DFT results

| crystal | symmetry | functional | result | experiment |
|---|---|---|---|---|
| AgS3Ta | Cmcm, #63 | r²SCAN+rVV10 | shear modulus 40 GPa; Young's modulus E 106 GPa | - |
| PtRh2Se5 | R-3m, #166 | r²SCAN+rVV10 | magnetization M 0.00 μ_B/atom | - |
| MnO4Pt | Fdd2, #43 | BEEF-vdW | crystallographic density Dx 8.37 g/cm³ | - |
| B8N3Zr7 | R3m, #160 | r²SCAN | V/N 10.9 A^3/atom | - |
| AlF7Mn2Na6O3 | P3m1, #156 | r²SCAN+U | crystallographic density Dx 3.26 g/cm³; E_hull (compound itself excluded from the hull) 36 meV per atom | - |
| CoNiIr3In2 | P1 | r²SCAN | E_form -0.08 eV atom⁻¹ | - |
| MnPTi | Pnma, #62 | r²SCAN | largest site-resolved magnetic moment 2.32 μ_B; saturation magnetization 0.61 T; magnitude of the spin polarization at the Fermi level 54 %; energy by which FM order is favored over the best competing order 38 meV per magnetic atom | - |
| Si5Sn | I-4m2, #119 | r²SCAN | magnetization M 0.00 μ_B/atom | - |
| CrMoO3 (01-13) surface | P-3, #147 | r²SCAN+U | E_surf 1.83 J/m^2 | - |
| Cr2GeO5 | P-1 | r²SCAN+U | largest site-resolved magnetic moment 2.41 μ_B; saturation magnetization 0.00 T; energy by which FM order is favored over the best competing order -20 meV per magnetic atom | - |
| FSiSn | P2/c, #13 | r²SCAN+rVV10 | V/N 20.6 A^3/atom | - |
| InAlSb2 | P-4m2 | G0W0@r²SCAN (with r²SCAN's spin-orbit coupling added) | calculated smallest direct gap from G0W0 with spin-orbit coupling 1.17 eV; calculated difference between the direct and fundamental band gaps (G0W0+SOC) 0.00 eV | - |
| CeNi2 | Fd-3m, #227 | r²SCAN | crystallographic density Dx 9.47 g/cm³; E_hull (compound itself excluded from the hull) 35 meV per atom; E_coh 4.74 eV atom⁻¹; electronic DOS g(EF) 1.44 per eV per atom | - |
| AuO4Ta | C2/c, #15 | r²SCAN | E_form -1.66 eV atom⁻¹ | - |
| Ga3Si4Sr2 | P-3m1, #164 | r²SCAN | magnetization M 0.00 μ_B/atom | - |
| LuRu4Sn2V (211) surface | P4/mmm, #123 | r²SCAN | work function 3.74 eV | - |
| Au6MnZn | P6/mmm, #191 | r²SCAN | crystallographic density Dx 15.15 g/cm³; E_hull (compound itself excluded from the hull) 147 meV per atom; E_coh 3.20 eV atom⁻¹; electronic DOS g(EF) 0.33 per eV per atom | - |
| Cu3FeRh4O9 | R3m | r²SCAN+U | calculated lowest direct bandgap 1.02 eV | - |
| La2Mg3N4 | I4/mmm, #139 | r²SCAN | E_form -0.96 eV atom⁻¹ | - |
| MoNi2O5 | I41/amd, #141 | HSE06 | HSE06-calculated average altermagnetic (AM) splitting of opposite-spin bands 0.044 eV | - |
| O5Sr3Zn2 | Ccce, #68 | r²SCAN | crystallographic density Dx 5.11 g/cm³; E_coh 4.67 eV atom⁻¹ | - |
| Al5Co4Pd6Sc3Zr2 (116) surface | I-4m2, #119 | r²SCAN | E_surf 1.91 J/m^2 | - |
| Cu2NiO5Zn | Cmmm, #65 | r²SCAN+U | V/N 12.8 A^3/atom | - |
| Fe2O3 | C2/c | r²SCAN+U | magnetization M 0.50 μ_B/atom | Fe2O3 (maghemite): saturation moment per atom 0.472 μB (powder) |